With DFT-r2SCAN, we obtain for monoclinic ordered InAs0.4Sb0.6 (0 1 0) (#8) (9.0 Å thick) an electron affinity of 3.8 eV.
With DFT-HSE06, we obtain for rhombohedral Ti2NbMoC4 (#166) a density of states within about 0.2 eV of the Fermi level of 0.301 states/eV per atom.
Calculations on a neutral H interstitial defect in trigonal MgCd2Se2Te (#156) (24 atoms per supercell, pure elements as reference) with r2SCAN+rVV10 (remark: doubtful: it includes the strain energy of another functional's geometry) yield a defect formation energy of 2.1 eV.
With MS1, we obtain for trigonal KScSe2 (10-10) (#164) (13.6 Å thick) a surface energy of 0.4 J/m².
Calculations on Sb substituting for As (site 3 of 3) in Al2PAs (Pmm2) (1 in 6) with DFT (LDA) yield a calculated widest gap near the Fermi level of 1.165 eV and a calculated gap between filled and empty levels of 1.165 eV.
With DD-RSH-CAM, we obtain for monoclinic Fr2Te3 (#9) a calculated widest gap near the Fermi level of 1.061 eV and a calculated gap between filled and empty levels of 1.061 eV.
Calculations on a sheet of MoNCl3 (P-1) (1 layer) with HISS yield an electron affinity of 5.9 eV.
With PET-OMat-S (machine-learned potential), we obtain for an Ir-for-Ge substitution in hexagonal Mn3Ge (#194) (1 out of 6) a substitution energy of -0.1 eV.
Calculations on monoclinic CuCd2GaTe3S (#8) with DFT-PBEsol yield an energy of mixing from CuCd2GaTe4 and CuCd2GaS4 in the I-42m structure of 19.98 meV/atom.
With r2SCAN+SOC, we obtain for hexagonal Sc3Zr (11-20) (#187) (8.1 Å thick) (remark: doubtful: it includes the strain energy of another functional's geometry) a surface energy of 1.4 J/m².
Calculations on an isolated sheet of Zr3S2Se3Te with DFT-HSE06 yield a calculated widest gap near the Fermi level of 0.673 eV and a calculated gap between filled and empty levels of 0.673 eV.
Calculations on the (100) surface of Mg2Pd3Zn4 (C2/m) (8.3 Å film) with EV93 yield a work function of 3.3 eV.
Calculations on cubic YMnNi4 (#216) with HSE12 yield a density of states within about 0.4 eV of the Fermi level of 0.381 states/eV per atom, a spin polarisation near the Fermi level of -27.95 % and a largest spin moment on one atom of 4.457 μB.
Calculations on tetragonal Sc3GeN (1 0 0) (#127) (12.2 Å thick) with PET-MAD-S 1.6 (machine-learned potential) yield a surface energy of 1.5 J/m².
Calculations on AgCd2GaS4 (I-42m) with DFT-PBEsol yield a lowest optical phonon at the zone centre (negative if imaginary) of 42.65 cm⁻¹.
With DFT-r2SCAN, we obtain for monoclinic PdPt9Al6 (#6) (long dopant–dopant distance) a density of states within about 0.4 eV of the Fermi level of 0.277 states/eV per atom and an interaction energy of the pair (negative for attraction) of -0.026 eV.
Calculations on trigonal K3H2F (#164) with HISS yield a volume of 21 Å³ per atom.
Calculations on rhombohedral Y2PtTe (#160) with DFT-PBEsol yield an elastic Debye temperature of 230.1 K.
Calculations on a (110) film of HfPtPb (about 11 Å thick, with Ge for the outermost Pb) with DFT-PBEsol yield a work function of 4.2 eV.
With DFT-HSE06, we obtain for a Pt-for-Ir substitution (site 1 of 3) in orthorhombic La2Ir4RhGe3 (#21) (1 out of 12) a density of states within about 0.4 eV of the Fermi level of 0.429 states/eV per atom.
With DFT-HSE06, we obtain for tetragonal Ta4CoP (#124) a density of states within about 0.4 eV of the Fermi level of 0.429 states/eV per atom.
Calculations on a neutral Ba-site vacancy (14-fold site) in tetragonal ordered Ba0.75Sr0.25Mg (#123) (32 atoms per supercell) with DFT-r2SCAN yield a mean outward shift of the defect site's first shell of neighbours of -0.404 Å and a largest shift of a host atom of 0.794 Å.
With PET-OMAD-S (machine-learned potential), we obtain for monoclinic CdHgZn3Te5 (#8) a volume of 30 Å³ per atom.
With EV93, we obtain for a (11-20)-oriented film of LaAuCu2 (ca. 9 Å thick, in the ordered crystal's own setting) a work function of 3.2 eV.
With DFT-r2SCAN, we obtain for Li substituting for Mg in Mg4LaY (F-43m) (1 in 32) a lattice constant a of 8.662 Å, a mean distance from the doped site to its 6 nearest neighbours of 3.027 Å and a change in volume per atom of -0.261 %.
Calculations on an In-for-Sn substitution in β-WSnO4 (1 out of 4) with rSCAN yield a net spin moment of the cell of 1 μB and a largest spin moment on one atom of 0.432 μB.
Calculations on Ag8Sb (I4/mmm) with DFT-PBEsol yield an energy of formation of 0.0 eV per atom.
Calculations on tetragonal La2Hf2O5Se2 (1 0 1) (#139) (12.0 Å thick) with HISS+SOC yield an ionization potential of 4.6 eV.
With DFT-HSE06, we obtain for tetragonal ZnO (#108) a calculated band gap of 2.6 eV. When ZnO (phase not stated) is measured, the band gap is 3.2 eV (probably optical gap).
With HISS, we obtain for tetragonal Mo2RuCu (1 1 0) (#99) (9.0 Å thick) a work function of 4.8 eV.
Calculations on a neutral B interstitial in Ti5Nb3C4 (Cm) (24-atom cell) with DFT-r2SCAN yield a density of states within about 0.4 eV of the Fermi level of 0.513 states/eV per atom.
With DFT-r2SCAN, we obtain for monoclinic Ge3Si8C (#8) a lattice constant a of 8.886 Å, a lattice constant b of 3.765 Å and a lattice constant c of 14.93 Å.